amorphous Ga2O3, O atom (bonded to 3 Ga at 1.87 to 1.93 Å) (the 2nd highest in coupling of 3 such), defect-free, quenched sample 8 by DFT-r2SCAN (remark: such values missed their lab check; a learned potential made the glass) -> ¹⁷O quadrupolar coupling constant C_Q 3.58 MHz, EFG tensor asymmetry 0.56
amorphous In-Ga-Zn-O (In:Ga:Zn = 1:1:2), O atom (bonded to 1 In and 2 Ga; 3.02 Å from the defect) at an O vacancy (charge 0; the missing O was bonded to 2 Ga and 1 Zn; nearest metals Ga at 1.5 Å, Ga at 1.7 Å, Zn at 2.0 Å, Zn at 3.5 Å and Ga at 3.6 Å) by HSE06 on r²SCAN geometries (remark: such values missed their lab check; a learned potential made the glass) -> ¹⁷O quadrupolar coupling constant C_Q 5.42 MHz
amorphous In-Ga-Zn-O (In:Ga:Zn = 2:3:1), O atom (bonded to 2 In and 1 Ga; to 2 In, 1 Ga and 1 Zn without the defect; 1.78 Å from the defect) at interstitial H (charge -1; as a hydroxyl; nearest metals Zn at 2.4 Å, Ga at 2.6 Å, In at 2.7 Å, In at 2.8 Å and Ga at 3.0 Å) by HSE06 on r²SCAN geometries (remark: such values missed their lab check; a learned potential made the glass; it may ionize in a larger cell; metals trap two of the electrons, and in HSE06 such forms are almost never as stable as charge +1) -> ¹⁷O quadrupolar coupling constant C_Q 4.19 MHz
amorphous In-Zn oxide (In:Zn = 1:1), O atom (bonded to 1 In and 3 Zn; 3.58 Å from the defect) at an O vacancy holding one H (charge -1; as H on metal; the missing O was bonded to 1 In and 2 Zn; nearest metals Zn at 1.7 Å, Zn at 1.9 Å, In at 2.1 Å, Zn at 3.3 Å and Zn at 3.5 Å) by HSE06 on r²SCAN geometries (remark: such values missed their lab check; a learned potential made the glass; it may ionize in a larger cell; metals trap two of the electrons, and in HSE06 such forms are almost never as stable as charge +1) -> ¹⁷O quadrupolar coupling constant C_Q -2.89 MHz
amorphous Ga-Zn-O with Ga:Zn = 5:1, O atom (bonded to 2 Ga and 1 Zn; 3.84 Å from the defect) at interstitial H (charge +1; as a hydroxyl; nearest metals Ga at 2.4 Å, Zn at 2.5 Å, Ga at 3.0 Å, Ga at 3.1 Å and Ga at 3.2 Å) by HSE06 on r²SCAN geometries (remark: such values missed their lab check; a learned potential made the glass) -> ¹⁷O quadrupolar coupling constant C_Q 5.40 MHz
amorphous In-Ga-Zn-O (In:Ga:Zn = 3:2:1), O atom (bonded to 2 In and 1 Ga at 1.81 to 2.17 Å), pristine structure from quench run 7 by DFT-r2SCAN (remark: such values missed their lab check; a learned potential made the glass) -> ¹⁷O quadrupolar coupling constant C_Q 5.63 MHz, EFG tensor asymmetry 0.10
amorphous In-Ga-Zn-O (In:Ga:Zn = 1:4:1), O atom (neighbours Ga at 1.87 Å (which has 4 O), Zn at 1.97 Å (4 O), Zn at 2.08 Å (4 O), Ga at 2.10 Å (5 O); 2.49 Å from the defect) at interstitial H (charge -1; as H on metal; nearest metals Ga at 1.7 Å, Zn at 1.8 Å, Ga at 2.8 Å, Ga at 3.0 Å and Ga at 3.1 Å) by LAK on r²SCAN geometries (remark: such values missed their lab check; a learned potential made the glass; usually not the lowest form at this charge) -> ¹⁷O quadrupolar coupling constant C_Q -2.64 MHz, EFG tensor asymmetry 0.31
amorphous In-Ga-Zn-O (In:Ga:Zn = 1:3:2), O atom (bonded to 2 Ga and 1 Zn; 3.63 Å from the defect) at an O vacancy holding one H (charge +1; as H on metal; the missing O was bonded to 2 Ga and 1 Zn; nearest metals Ga at 1.8 Å, Zn at 2.0 Å, Ga at 2.8 Å, Zn at 3.3 Å and Ga at 3.5 Å) by HSE06 on r²SCAN geometries (remark: such values missed their lab check; a learned potential made the glass; includes a lasting rearrangement of the glass) -> ¹⁷O quadrupolar coupling constant C_Q 5.88 MHz
amorphous In-Ga-O with In:Ga = 1:2, O atom (bonded to 2 In and 1 Ga; 2.76 Å from the defect) at an O vacancy (charge 0; the missing O was bonded to 1 In and 2 Ga; nearest metals Ga at 1.7 Å, In at 1.8 Å, Ga at 2.4 Å, Ga at 3.4 Å and Ga at 3.4 Å) by DFT-r2SCAN (remark: such values missed their lab check; a learned potential made the glass; it may ionize in a larger cell) -> ¹⁷O quadrupolar coupling constant C_Q 4.53 MHz, EFG tensor asymmetry 0.57
amorphous In-Ga-Zn oxide (In:Ga:Zn = 2:1:2), O atom (bonded to 2 In, 1 Ga and 1 Zn; 3.20 Å from the defect) at an O vacancy holding one H (charge -1; as H on metal; the missing O was bonded to 3 In and 1 Zn; nearest metals In at 1.8 Å, In at 2.2 Å, Zn at 2.2 Å, In at 2.3 Å and Zn at 3.7 Å) by HSE06 on r²SCAN geometries (remark: such values missed their lab check; a learned potential made the glass; it may ionize in a larger cell; metals trap two of the electrons, and in HSE06 such forms are almost never as stable as charge +1) -> ¹⁷O quadrupolar coupling constant C_Q 3.70 MHz
amorphous In-Ga-O with In:Ga = 2:1, O atom (bonded to 3 In and 1 Ga; 3.16 Å from the defect) at an O vacancy holding two H (charge +2; as one H on metal and a hydroxyl; the missing O was bonded to 2 In and 1 Ga; nearest metals Ga at 1.9 Å, In at 2.2 Å, In at 2.2 Å, In at 3.4 Å and In at 3.7 Å) by DFT-r2SCAN (remark: such values missed their lab check; a learned potential made the glass; the sign means little, as η is near 1) -> ¹⁷O quadrupolar coupling constant C_Q 2.09 MHz, EFG tensor asymmetry 0.98
amorphous In-Ga-Zn-O (In:Ga:Zn = 2:1:3), O atom (bonded to 1 In, 1 Ga and 2 Zn; 3.24 Å from the defect) at an O vacancy (charge 0; the missing O was bonded to 2 In and 1 Zn; nearest metals In at 1.7 Å, In at 2.2 Å, Zn at 2.4 Å, In at 3.0 Å and In at 3.1 Å) by HSE06 on r²SCAN geometries (remark: such values missed their lab check; a learned potential made the glass; the sign means little, as η is near 1) -> ¹⁷O quadrupolar coupling constant C_Q -2.14 MHz
amorphous In-Ga-Zn-O (In:Ga:Zn = 5:1:6), O atom (bonded to 1 In, 1 Ga and 2 Zn at 1.86 to 2.24 Å), pristine structure from quench run 5 by DFT-r2SCAN (remark: such values missed their lab check; a learned potential made the glass) -> ¹⁷O quadrupolar coupling constant C_Q -3.89 MHz, EFG tensor asymmetry 0.32
amorphous In-Ga-Zn-O (In:Ga:Zn = 4:1:1), O atom (bonded to 1 In, 1 Ga and 1 Zn; to 2 In, 1 Ga and 1 Zn without the defect; 3.31 Å from the defect) at an O vacancy holding one H (charge -1; as H on metal; the missing O was bonded to 4 In; nearest metals In at 1.8 Å, In at 2.1 Å, In at 2.5 Å, In at 2.5 Å and Ga at 3.4 Å) by HSE06 on r²SCAN geometries (remark: such values missed their lab check; a learned potential made the glass; it may ionize in a larger cell; metals trap two of the electrons, and in HSE06 such forms are almost never as stable as charge +1) -> ¹⁷O quadrupolar coupling constant C_Q 5.24 MHz
amorphous In-Zn-O with In:Zn = 2:1, O atom (bonded to 2 In and 2 Zn at 1.95 to 2.14 Å), pristine structure from quench run 8 by HSE06 on r²SCAN geometries (remark: such values missed their lab check; a learned potential made the glass) -> ¹⁷O quadrupolar coupling constant C_Q 1.45 MHz
glassy In₂O₃, O atom (bonded to 4 In; 2.81 Å from the defect) at an O vacancy (charge +2; the missing O was bonded to 4 In; nearest metals In at 2.1 Å, In at 2.1 Å, In at 2.6 Å, In at 3.0 Å and In at 3.5 Å) by HSE06 on r²SCAN geometries (remark: such values missed their lab check; a learned potential made the glass) -> ¹⁷O quadrupolar coupling constant C_Q 2.25 MHz